Computed values

crystal	space group	method	V/N [Å³ per atom]
Bi1 F1 S1	P3m1	r2SCAN+D3(BJ)	20.1